Simulation summary

compound; symmetry; case; functional; remark; result
zinc-blende GaSb; #216; pair made of the Sb vacancy and the H interstitial, most stable geometry for each charge state; DFT-HSE06; not checked against measurements; "algebraically smallest eigenvalue of P_ij, the elastic dipole tensor, in the 0 charge state (positive if the crystal expands) -14.4 eV; middle principal value of the elastic dipole tensor P_ij at q = 0 (positive = expands the crystal) -2.8 eV; highest principal component of the elastic dipole tensor, P_max (charge state 0, positive for expansion of the host) 1.3 eV"
wurtzite ZnO; P63mc; Ru on Zn's site, net spin 4 μB at charge +2 and 5 μB at charge +1, in a metastable form at charge +2; DFT-r2SCAN; "from an extrapolated curve; such values missed their lab check"; "Franck–Condon shift d_FC in charge state +2, from the geometry of charge state +1 1.23 eV; Franck–Condon shift d_FC in charge state +1, from the geometry of charge state +2 1.76 eV"
amorphous form of HfOF2; -; reaction Hf* + TMEDA(g) → Hf(TMEDA)* (TMEDA = tetramethylethylenediamine) at a top Hf atom (originally bonded to 6 F), cell area 1.39 nm²; r²SCAN+rVV10; "not checked against measurements; one site of one small amorphous model"; reaction energy of the ligand's uptake -2.20 eV
Mg-doped 3C-SiC (F-43m) with 3.12% of the Si sites substituted (1.5×10²¹ cm⁻³); -; periodic dopants in the neutral charge state, lattice vectors of the r2SCAN-relaxed undoped host, spin-orbit effects omitted; DFT-r2SCAN; "not checked against measurements; its carriers are neither clearly free nor bound; the valence band edge is ill-defined"; "theoretical mean position of the lowest impurity band in the minority spin channel within the gap above E_VBM 0.13 eV; theoretical bottom of the lowest-lying minority-spin impurity band within the bandgap, relative to the VBM -0.08 eV; theoretical maximum energy of the lowest minority-spin defect band in the gap above the valence band edge 0.60 eV; fractional occupancy of the lowest in-gap impurity band in the minority spin channel 93 %; localisation on the Mg atom of the lowest minority-spin in-gap impurity band 6 %; projected weight on the magnesium dopant's neighbours of the lowest minority-spin impurity band in the band gap 48 %"
La on Si's site near the interface of SiO2 on Si3N4; -; 1.8 Å into the amorphous SiO2 from interface 2, at a site bonded to 1 N + 3 O, Fermi level at the VBM of amorphous Si3N4, against double hcp La and Si; DFT-HSE06; "one site in one model; a hybrid's energy for a metal is a doubtful reference; not checked against measurements"; "E^f (q = 0) 1.39 eV; E^f (q = -1) 1.80 eV"
Ta5N6; #193; Zr diffusing interstitially; optB86b-vdW on r²SCAN geometries; not checked against measurements; relative energy of the true interstitial configuration, referenced to the most stable configuration with the atom on a host site 0.03 eV
amorphous SnO2; -; one He atom, at one cell's lowest site, centred 2.34 Å from the nearest atom of the undisturbed glass, closest contact He to O 2.39 Å; PBE0-D3(BJ) on r²SCAN+rVV10 geometries; "not checked against measurements; a learned potential made the glass"; solution energy (relative to the free gas, negative if bound) 0.28 eV
wurtzite AlN; -; Al-site Co, charge -2, spin 1, about C1 symmetry, nucleus: Co with 4 N at 2.06 to 2.14 Å, part of the defect and with the most spin; DFT-HSE06; not checked against measurements; "C_Q(⁵⁹Co) 33.5 MHz; asymmetry parameter of the electric-field-gradient (EFG) tensor 0.32"